DFT results

We ran DD-PBE0 on HSE06 geometries on Be on Si's site next to S on C's site in 4H-SiC [P63mc] (4H polytype, charge +1, spin 1/2, on the hexagonal site of Si and the quasi-cubic site of C, about C1 symmetry, nucleus: S with 1 Be at 2.09 Å and 3 Si at 2.17 to 2.19 Å, part of the defect, 3.08 Å from the atom with the most spin) (remark: the isotropic part lacks core polarization) and found that its isotropic ³³S hyperfine coupling a is 3.14 MHz and its axial ³³S hyperfine coupling b (A∥ = a + 2b) is 3.02 MHz.

When the complex formed by a S dopant on an O site and interstitial H in low quartz (silica) (charge 0, spin 1/2, about C1 symmetry, nucleus: S with 2 Si at 2.08 to 2.09 Å and 1 H at 2.21 Å, part of the defect, 2.21 Å from the atom with the most spin) is calculated with HSE06 (remark: this charge is never the stable one; the isotropic part lacks core polarization), the isotropic ³³S hyperfine coupling a is 26.4 MHz and the axial ³³S hyperfine coupling b (A∥ = a + 2b) is 16.2 MHz.

When the complex formed by a S dopant on a N site and an Al vacancy in w-aluminum nitride (charge -1, spin 1/2, about C1 symmetry, nucleus: S with 3 Al at 2.21 to 2.24 Å, part of the defect, 3.0 Å from the atom with the most spin) is calculated with r2SCAN on HSE06 geometries (remark: the isotropic part lacks core polarization), the isotropic ³³S hyperfine coupling a is 23.7 MHz and the axial ³³S hyperfine coupling b (A∥ = a + 2b) is 4.57 MHz.

When the complex formed by S at a substitutional site and S at a substitutional site in silicon-I (charge +1, spin 1/2, about D3d symmetry, nucleus: S with 3 Si at 2.29 to 2.30 Å, part of the defect, 2.29 Å from the atom with the most spin, mean of 2 alike) is calculated with DD-PBE0 on HSE06 geometries (remark: probably depends on the cell's size; sensitive to the k-mesh; the isotropic part lacks core polarization), the isotropic ³³S hyperfine coupling a is 99.8 MHz and the axial ³³S hyperfine coupling b (A∥ = a + 2b) is 0.70 MHz.